Computed values

OH-terminated α-cristobalite SiO2(101) bearing 4.9 single Si–OH groups per square nanometer, C atom (in C6H13O3V; bonded to 3 H and C; C-C 1.49 Å; one of 2 alike) of the adsorbed product of the step O-VO(OiPr)2* + H → O-VO(OiPr)(OCMe2)* + H2 (earlier: VO(OiPr)3 binds at O-H and loses OiPr as iPrOH), coverage 0.61 per nm² by HSE06 ΔSCF on r²SCAN+rVV10 geometries (remark: its lab check passed, but had no case like this; the product may have lower forms; less sure, as electrons probably drifted into a level that the hole pulls down) → C 1s binding energy (referenced to the vacuum level of the adsorbate-free surface, calibrated to one measured line) 291.07 eV